baddeleyite-type hafnium oxide, substitutional C impurity at the O site neighboring a missing O atom, charge +1, spin 1/2, on the O site with 4 Hf at a mean 2.20 Å and the O site with 3 Hf at a mean 2.08 Å, about C1 symmetry, nucleus: Hf with 6 O at 2.05 to 2.23 Å and 1 C at 2.34 Å, 2.34 Å from the atom with the most spin
functional: HSE06
remark: this charge is never the stable one; the isotropic part lacks core polarization
isotropic component of the ¹⁷⁷Hf hyperfine tensor: 81.0 MHz
axial part (A∥ − A_iso)/2 of the ¹⁷⁷Hf hyperfine tensor: 12.3 MHz